Computed values

| crystal | space group | method | remark | result |
|---|---|---|---|---|
| scandium niobium oxide (ScNbO₄) | P2₁/c | r2SCAN | - | hole mass (harmonic mean over directions) 2.800 m_e; highest zone-centre vibration of the computed cell 834.9 cm⁻¹ |
| potassium cesium fluoride (KCs₂F₃) | I4/mmm | PBEsol | doubtful | hole mass (harmonic mean over directions) 5.720 m_e |
| cesium potassium copper arsenide (Cs₂KCu₃As₂) | R3̄m | r2SCAN | - | hole mass (harmonic mean over directions) 1.209 m_e; highest zone-centre vibration of the computed cell 282.9 cm⁻¹ |
| double half-Heusler Ti₂Ni₂InSb | - | WC | - | hole mass (harmonic mean over directions) 1.004 m_e |
| barium tantalum bismuth oxide (BaTaBiO₆) | P312 | PBEsol+U | - | hole mass (harmonic mean over directions) 2.059 m_e |
| Rb₂Li₂GeO₄ | C2/m | optB88-vdW | - | hole mass (harmonic mean over directions) 2.080 m_e |
| cadmium tin selenide (Cd₃SnSe₄) | I4̄2m | r2SCAN+D3(BJ) | - | hole mass (harmonic mean over directions) 0.764 m_e |
| cesium potassium cadmium oxide (CsKCdO₂) | C2/m | r2SCAN | doubtful | hole mass (harmonic mean over directions) 2.110 m_e |
| rubidium lithium zinc oxide (RbLiZnO₂) | P3m1 | r2SCAN | doubtful | hole mass (harmonic mean over directions) 1.487 m_e |
| Mg₂SeTe | R3̄m | r2SCAN | - | hole mass (harmonic mean over directions) 0.346 m_e |
| Li₂Tl₂STeSe₂ | P1 | PBEsol | - | hole mass (harmonic mean over directions) 0.296 m_e; shear modulus (Hill average) 11.85 GPa; Young's modulus (Hill average) 31.41 GPa; highest zone-centre vibration of the computed cell 377.4 cm⁻¹; energy of mixing from Li2Tl2STe3 and Li2Tl2SSe3 in the C2 structure 2.507 meV/atom; Poisson's ratio (Hill average) 0.325 |
| NaSr2O6I | R-3 | r2SCAN | doubtful | hole mass (harmonic mean over directions) 2.611 m_e |
| magnesium niobium bismuth nitride (Mg₄NbBiN₆) | Cm | PBEsol | doubtful | hole mass (harmonic mean over directions) 2.275 m_e |
| lead aluminum tantalum oxide (Pb₂AlTaO₆) | P4/mmm | PBEsol | - | hole mass (harmonic mean over directions) 0.459 m_e; shear modulus (Hill average) 110.0 GPa; Young's modulus (Hill average) 276.7 GPa; elastic constant C11 362.7 GPa; elastic constant C12 111.6 GPa |
| B₂NP | Pmn2₁ | r2SCAN | - | hole mass (harmonic mean over directions) 0.349 m_e |
| Be₂SeS | Imma | r2SCAN | - | hole mass (harmonic mean over directions) 0.545 m_e |